First-principles data

1. Lu/InAlP$_{2}$(001): DFT-r2SCAN interface energy -2.38 J/m²
2. P-4m2 InGaSb2(100) [zincblende (110)] on I4/mmm Sr4P2O(001): r2SCAN+rVV10 work of separation 0.654 J/m², shortest distance across 2.48 Å, interface dipole 1.61 eV
3. LaOBr(001) grown on Ag$_{3}$PO$_{4}$(100): r2SCAN+rVV10 work of separation 0.714 J/m², shortest distance across 2.62 Å, interface dipole -0.0509 eV
4. TiSi$_{2}$(021) [Cmcm] grown on Nb$_{3}$Te(110): r2SCAN+rVV10 work of separation 4.61 J/m², shortest distance across 2.46 Å, contact potential 1.19 eV
5. Au(111) grown on SnWO$_{4}$(100), coincidence cell 2: r2SCAN+rVV10 shortest distance across 2.45 Å, interface dipole 0.494 eV
6. Ba$_{2}$SnO$_{4}$(001)/CaZn$_{2}$As$_{2}$(0001): r2SCAN+rVV10 with HSE06 band edges valence offset (film less substrate) -2.86 eV, conduction offset (film less substrate) 0.345 eV
7. Ti$_{6}$Ga$_{2}$O [Fm-3m]: DFT-r2SCAN volume 15 Å³ per atom
8. In$_{0.4375}$Ga$_{0.5625}$As$_{0.5625}$P$_{0.4375}$/Al$_{0.1875}$Ga$_{0.8125}$As$_{0.125}$P$_{0.875}$ heterostructure, (001) orientation, at the in-plane lattice constant of GaAs: HSE06+SOC electron barrier from the first layer into the second 0.157 eV, hole barrier from the first layer into the second 0.255 eV, calculated first layer's gap 1.28 eV, calculated second layer's gap 1.69 eV
9. Fm-3m NaF(100) on P-4m2 InGaSb2(001) [zincblende (100)]: r2SCAN+rVV10 with HSE06 band edges valence offset (film less substrate) -5.84 eV, conduction offset (film less substrate) 2.89 eV
10. ZrGe(010) grown on Bi$_{2}$Se$_{3}$(0001): r2SCAN+rVV10 shortest distance across 2.66 Å, interface dipole -1.44 eV
11. FeSe$_{2}$(010) grown on hexagonal CuI(11-20): r2SCAN+rVV10 work of separation 0.359 J/m², shortest distance across 2.32 Å, interface dipole 0.416 eV
12. Nb$_{2}$O$_{5}$(100) grown on BaSb$_{2}$O$_{6}$(10-11): r2SCAN+rVV10 work of separation 1.13 J/m², shortest distance across 1.97 Å, interface dipole 0.647 eV